Computed values

K migration by the vacancy mechanism in CuAl2 (I4/mcm) (on Al's site, paired with a vacancy of Al) was studied in r²SCAN (remark: this method missed its lab check), where its diffusion activation energy at constant vacancy concentration equals 0.50 eV.

Within r²SCAN, vacancy-mediated migration of Zr in MoC (P-6m2, No. 187) (on Mo's site, paired with a vacancy of Mo) (remark: this method missed its lab check) is found to have a diffusion activation energy at constant vacancy concentration of 2.48 eV.

Fe migration by the vacancy mechanism in RuSi (Pm-3m) (on Si's site, paired with a vacancy of Si) was studied in optB86b-vdW on r2SCAN geometries (remark: the same calculation in r2SCAN missed its lab check), where its diffusion activation energy at constant vacancy concentration equals 2.92 eV.

Within r²SCAN, vacancy-mediated migration of La in TaB2 (P6/mmm, No. 191) (on Ta's site, paired with a vacancy of Ta) (remark: this method missed its lab check; the ideal crystal is unstable in this method) is found to have a diffusion activation energy at constant vacancy concentration of 5.86 eV.

Zr migration by the vacancy mechanism in IrAl (Pm-3m) (on Al's site, paired with a vacancy of Al) was studied in r²SCAN (remark: this method missed its lab check; the ideal crystal is unstable in this method), where its diffusion activation energy at constant vacancy concentration equals 3.02 eV.

Within optB86b-vdW on r2SCAN geometries, vacancy-mediated migration of Ta in RuTi (Pm-3m, No. 221) (on Ti's site, paired with a vacancy of Ti) (remark: the same calculation in r2SCAN missed its lab check) is found to have a diffusion activation energy at constant vacancy concentration of 3.15 eV.

Within optB86b-vdW on r2SCAN geometries, vacancy-mediated migration of Pt in WC (P-6m2, No. 187) (on C's site, paired with a vacancy of C) (remark: the same calculation in r2SCAN missed its lab check; an upper bound) is found to have a diffusion activation energy at constant vacancy concentration of 2.82 eV.

Within PBEsol on r2SCAN geometries, vacancy-mediated migration of Na in TaC (Fm-3m, No. 225) (on Ta's site, paired with a vacancy of Ta) (remark: the same calculation in r2SCAN missed its lab check) is found to have a diffusion activation energy at constant vacancy concentration of 5.69 eV.

Vacancy-mediated migration of Mg in Ni2Al3 (P-3m1, No. 164) (on Al's site, paired with a vacancy of Al) was studied in RPBE on r2SCAN geometries (remark: the same calculation in r2SCAN missed its lab check; an upper bound), where its diffusion activation energy at constant vacancy concentration equals 0.65 eV.

Within optB86b-vdW on r2SCAN geometries, vacancy-mediated migration of Ag in MoP (P-6m2, No. 187) (on Mo's site, paired with a vacancy of Mo) (remark: the same calculation in r2SCAN missed its lab check; a structure wasn't relaxed in its final electronic state) is found to have a diffusion activation energy at constant vacancy concentration of 3.68 eV.

Within r²SCAN, vacancy-mediated migration of Pd in PtAl2 (Fm-3m, No. 225) (on Al's site, paired with a vacancy of Al) (remark: this method missed its lab check) is found to have a diffusion activation energy at constant vacancy concentration of 0.89 eV.

Within RPBE on r2SCAN geometries, vacancy-mediated migration of In in HfN (Fm-3m, No. 225) (on Hf's site, paired with a vacancy of Hf) (remark: the same calculation in r2SCAN missed its lab check) is found to have a diffusion activation energy at constant vacancy concentration of 4.09 eV.

Within RPBE on r2SCAN geometries, vacancy-mediated migration of Ca in ScAl (Pm-3m, No. 221) (starting from Ca on Al's site and a vacancy of Al, whose lowest pair has Ca moved to Sc's site) (remark: the same calculation in r2SCAN missed its lab check; the whole cell distorts, so it may depend on the cell's size; an upper bound) is found to have a diffusion activation energy at constant vacancy concentration of 2.39 eV.

Vacancy-mediated migration of Au in ZrSi2 (Cmcm, No. 63) (on Zr's site, paired with a vacancy of Zr, axes c < a < b) was studied in optB86b-vdW on r2SCAN geometries (remark: the same calculation in r2SCAN missed its lab check), where its diffusion activation energy at constant vacancy concentration equals 3.42 eV.

Pd migration by the vacancy mechanism in TaN (P-6m2) (on N's site, paired with a vacancy of N) was studied in RPBE on r2SCAN geometries (remark: the same calculation in r2SCAN missed its lab check), where its diffusion activation energy at constant vacancy concentration equals 2.67 eV.

Vacancy-mediated migration of Hf in AuAl2 (Fm-3m, No. 225) (on Al's site, paired with a vacancy of Al) was studied in PBEsol on r2SCAN geometries (remark: the same calculation in r2SCAN missed its lab check), where its diffusion activation energy at constant vacancy concentration equals 0.82 eV.

Vacancy-mediated migration of Nb in Ta2AlC (P6_3/mmc, No. 194) (on Al's site, paired with a vacancy of Al) was studied in r²SCAN (remark: this method missed its lab check), where its diffusion activation energy at constant vacancy concentration equals 1.41 eV.

Vacancy-mediated migration of Nb in Ti5Si3 (P6_3/mcm, No. 193) (on Ti's site, paired with a vacancy of Ti) was studied in PBEsol on r2SCAN geometries (remark: the same calculation in r2SCAN missed its lab check), where its diffusion activation energy at constant vacancy concentration equals 3.05 eV.

Vacancy-mediated migration of Hf in Ti2AlC (P6_3/mmc, No. 194) (on Al's site, paired with a vacancy of Al) was studied in optB86b-vdW on r2SCAN geometries (remark: the same calculation in r2SCAN missed its lab check; an upper bound), where its diffusion activation energy at constant vacancy concentration equals 0.93 eV.

Within optB86b-vdW on r2SCAN geometries, vacancy-mediated migration of K in V2N (P-31m, No. 162) (on V's site, paired with a vacancy of V) (remark: the same calculation in r2SCAN missed its lab check) is found to have a diffusion activation energy at constant vacancy concentration of 1.72 eV.

Within PBEsol on r2SCAN geometries, vacancy-mediated migration of Hf in Ru2Al3 (I4/mmm, No. 139) (starting from Hf on Ru's site and a vacancy of Ru, whose lowest pair has Hf moved to Al's site) (remark: the same calculation in r2SCAN missed its lab check; an upper bound) is found to have a diffusion activation energy at constant vacancy concentration of 2.89 eV.

Within PBEsol on r2SCAN geometries, vacancy-mediated migration of Cd in TiC (Fm-3m, No. 225) (on C's site, paired with a vacancy of C) (remark: the same calculation in r2SCAN missed its lab check) is found to have a diffusion activation energy at constant vacancy concentration of 2.97 eV.

Vacancy-mediated migration of Sb in OsAl (Pm-3m, No. 221) (on Al's site, paired with a vacancy of Al) was studied in RPBE on r2SCAN geometries (remark: the same calculation in r2SCAN missed its lab check; an upper bound), where its diffusion activation energy at constant vacancy concentration equals 3.29 eV.

Within r²SCAN, vacancy-mediated migration of Zr in TiSi2 (Cmcm, No. 63) (on Ti's site, paired with a vacancy of Ti, axes a < c < b) (remark: this method missed its lab check; an upper bound) is found to have a diffusion activation energy at constant vacancy concentration of 5.49 eV.